r²SCAN+rVV10 gives C13H9Cl2N5 in P-1 an energy above hull of 361 meV/atom, a cohesive energy of 5.05 eV/atom and a density of 1.63 g/cm³.